{"formula": "one H2 molecule on suspended, defect-free monolayer WS2 in the 1H phase", "xc": "HSE06-D3(BJ) on r²SCAN+rVV10 geometries", "remark": "r2SCAN+rVV10 missed its lab check on the few such cases measured; assumes that the spin changes freely; the gas bonds to the opening on its way, and may stay there; the molecule splits and forms again on the way; partly strain, at r2SCAN+rVV10's lattice constant", "barrier to pass through the sheet from its physisorption well [eV]": 5.22}